Computed values

boron interstitial (B_i) in the vicinity of the Si(001)–SiO$_2$ interface (structural model 2), 0.6 Å into the Si from interface 1, bonded to 2 O + 1 Si at charge +1, bonded to 2 O + 1 Si at charge -1 by HSE06 (remark: one site in one model; one charge is only metastable; includes a wider rearrangement of the stack; not converged with the cell's size; this method missed its lab check) => vertical trap level E$_T$ − E$_V$(Si) for charge -1 → 0 0.77 eV, lattice relaxation energy following the vertical -1 → 0 transition 0.38 eV, mass-weighted atomic displacement on charge capture or emission, ΔQ (0/-1) 3.7 amu^½ Å